Computed values

Calculations on Pd3PtGe2Si2 [Pm, No. 6] with PET-OMat-S (machine-learned potential) yield an energy of formation of -0.50 eV per atom.

Calculations on In2B2AsP3 [Pm] with GGA-PBEsol yield an energy of formation of 0.14 eV per atom.

With MACE-MPA-0 (machine-learned potential), we obtain for Co2CSe [Pmn2_1, No. 31] an energy of formation of 0.20 eV per atom.

Calculations on Ga3AlN4 [P3m1, No. 156] with rev-vdW-DF2 (remark: doubtful: it includes the strain energy of another functional's geometry) yield an energy of formation of -0.84 eV per atom.

Calculations on HfZrTiGeO8 [I-4, No. 82] with GGA-PBEsol (remark: doubtful: it includes the strain energy of another functional's geometry) yield an energy of formation of -3.03 eV per atom.

With MACE-MPA-0 (machine-learned potential), we obtain for In2GeSiO7 [Cm, No. 8] an energy of formation of -2.10 eV per atom.

With GGA-PBE, we obtain for BaSrIn2O5 [Cm] an energy of formation of -2.07 eV per atom.

With GGA-PBEsol, we obtain for Mo2CSi [Pmn2_1, No. 31] an energy of formation of -0.16 eV per atom.